First-principles data

With r²SCAN, we obtain for interstitial C paired with Ir substituting for Cu in Cu (space group Fm3̄m, #225) (108-site supercell, 4.08 Å apart, sharing 1 host neighbour, C beside 6 Cu) a V_rel(pair) − ΣV_rel(isolated defects) of -0.1 Å^3, a maximum host-atom displacement of 0.15 angstrom, a QTAIM atomic charge q(Ir) of -0.69 e, a shortest iridium-copper distance of 2.53 angstrom, an off-centre shift of iridium relative to its lattice site of 0.04 angstrom and a QTAIM atomic charge q(C) of -0.93 e. Calculations on the B-H interstitial pair in Ru (space group P6₃/mmc, #194) (96-site supercell, 4.70 Å apart, sharing no host neighbours, B beside 6 Ru, H beside 6 Ru) with r²SCAN yield a V_rel(pair) − ΣV_rel(isolated defects) of 0.0 Å^3, a maximum host-atom displacement of 0.13 angstrom, a QTAIM atomic charge q(B) of -0.05 e, a shortest boron-ruthenium distance of 2.02 angstrom, a QTAIM atomic charge q(H) of -0.20 e and a shortest hydrogen-ruthenium distance of 1.92 angstrom. With r²SCAN, we obtain for the substitutional Ti-P pair (both on Mo sites) in Mo (space group Im3̄m, #229) (108-site supercell, 5.22 Å apart, on lattice sites 5.23 Å apart, sharing no host neighbours) a V_rel(pair) − ΣV_rel(isolated defects) of 0.0 Å^3, a maximum host-atom displacement of 0.02 angstrom, a QTAIM atomic charge q(Ti) of 1.21 e, a shortest titanium-molybdenum distance of 2.74 angstrom, an off-centre shift of titanium relative to its lattice site of 0.01 angstrom and a QTAIM atomic charge q(P) of -1.02 e. With r²SCAN, we obtain for the C-O interstitial pair in Co (space group Fm3̄m, #225) (108-site supercell, 3.70 Å apart, sharing 1 host neighbour, C beside 6 Co, O beside 6 Co) a V_rel(pair) − ΣV_rel(isolated defects) of 0.1 Å^3, a maximum host-atom displacement of 0.23 angstrom, a QTAIM atomic charge q(C) of -0.96 e, a shortest carbon-cobalt distance of 1.82 angstrom, a QTAIM atomic charge q(O) of -1.16 e and a shortest oxygen-cobalt distance of 1.87 angstrom. Calculations on the Cl-O pair (Cl on Ni's site and O off-centre on a vacant Ni site) in NiAl (space group Pm-3m) (CsCl type structure, 108-site supercell, 2.65 Å apart, on lattice sites 2.86 Å apart, sharing 2 host neighbours, O beside 4 Al and 1 Ni) with r²SCAN yield a V_rel(pair) − ΣV_rel(isolated defects) of 0.7 Å^3, a maximum host-atom displacement of 0.32 angstrom, a QTAIM atomic charge q(Cl) of -1.20 e, a shortest chlorine-aluminum distance of 2.34 angstrom, an off-centre shift of chlorine relative to its lattice site of 0.54 angstrom and a QTAIM atomic charge q(O) of -1.69 e. Calculations on the Cu-O complex (substitutional Cu and off-center substitutional O on two Ir sites) in Ir (space group Fm3̄m, #225) (108-site supercell, 4.85 Å apart, on lattice sites 4.72 Å apart, sharing no host neighbours, O beside 3 Ir) with r²SCAN yield a V_rel(pair) − ΣV_rel(isolated defects) of 0.1 Å^3, a maximum host-atom displacement of 0.12 angstrom, a QTAIM atomic charge q(Cu) of 0.39 e, a shortest copper-iridium distance of 2.72 angstrom, an off-centre shift of copper relative to its lattice site of 0.01 angstrom and a QTAIM atomic charge q(O) of -0.79 e. Calculations on a pair of Mn atoms, each substituting for Cu, in Al₂Cu (space group I4/mcm, #140) (θ phase structure, 96-site supercell, 4.84 Å apart, on lattice sites 4.79 Å apart, sharing 1 host neighbour, antiparallel moments) with r²SCAN yield a V_rel(pair) − ΣV_rel(isolated defects) of 0.0 Å^3, a maximum host-atom displacement of 0.03 angstrom, a QTAIM atomic charge q(Mn) of -1.82 e, a shortest manganese-copper distance of 2.41 angstrom and an off-centre shift of manganese relative to its lattice site of 0.02 angstrom. Calculations on the H-O interstitial pair in AlRu (space group Pm3̄m, #221) (CsCl type structure, 108-site supercell, 2.99 Å apart, sharing no host neighbours, H beside 2 Ru and 2 Al, O beside 2 Al and 2 Ru) with r²SCAN yield a V_rel(pair) − ΣV_rel(isolated defects) of 0.1 Å^3, a maximum host-atom displacement of 0.33 angstrom, a QTAIM atomic charge q(H) of -0.50 e, a shortest hydrogen-ruthenium distance of 1.66 angstrom, a QTAIM atomic charge q(O) of -1.42 e and a shortest oxygen-aluminum distance of 1.81 angstrom.